Computed values

Crystal	Case	Theory	Remark	Result
amorphous HfO2 surface with an OH density of 6.7 nm⁻²	etch step *Hf + *OH + HF(g) + H2O(g) → *Hf-F + H2O(g) + H2O(g) (HF turning OH into H2O, with H2O as the proton's relay), 1.19 nm² slab cell	ωB97M-V//r2SCAN+rVV10	not checked against measurements; a better way to the gas may need less; one patch of a glass that a learned potential made	co-desorption energy of the two gaseous products 1.14 eV
amorphous SiO2 with 4.1 Si-CH3 per nm²	etch step (*O)2Si(CH3)2 + HF(g) + HF(g) → (*O)2SiF(CH3) + CH4(g) + HF(g) (HF replacing CH3, with a second HF as the proton's relay), at the Si that starts bonded to O at 1.64, O at 1.65, C at 1.84 and C at 1.85 Å, whose 1.85 Å bond breaks, 1.45 nm² cell	HSE06-D3(BJ)//r2SCAN+rVV10 with a CCSD(T) cluster correction	not checked against measurements; a better way to the gas may need less; may include the release of crowding strain; one patch of a glass that a learned potential made; one site of one small amorphous model	energy to remove the two co-adsorbed product molecules to the gas phase 0.49 eV
amorphous InGaZnO4 surface with an OH density of 6.9 nm⁻²	etch step *In + *OH + HF(g) + NH3(g) → *In-F + H2O(g) + NH3(g) (HF turning OH into H2O, with NH3 as the proton's relay, with its F going to In), 1.16 nm² slab cell	r2SCAN+rVV10	not checked against measurements; a better way to the gas may need less; one patch of a glass that a learned potential made; other bonds change too; the surface is metastable, as it has a lower form	co-desorption energy of the two gaseous products 1.63 eV
amorphous Al2O3 surface with an OH density of 7.2 nm⁻²	etch step *Al + *OH + HF(g) + H2O(g) → *Al-F + H2O(g) + H2O(g) (HF turning OH into H2O, with H2O as the proton's relay), 1.11 nm² slab cell	HSE06-D3(BJ)//r2SCAN+rVV10	not checked against measurements; a better way to the gas may need less; one patch of a glass that a learned potential made; the surface is metastable, as it has a lower form	co-desorption energy of the two gaseous products 0.99 eV